| Formula | Space group | System | Method | Reduction potential vs. Na [V] | Gravimetric sodium storage capacity in the initial reduction step [mAh/g] | Vox vs. Na [V] | Specific capacity for sodium removal in the first oxidation step [mAh/g] |
|---|---|---|---|---|---|---|---|
| Na2WO4 | Fddd | metal: Na | r²SCAN | 0.86 | 109 | 3.51 | 91 |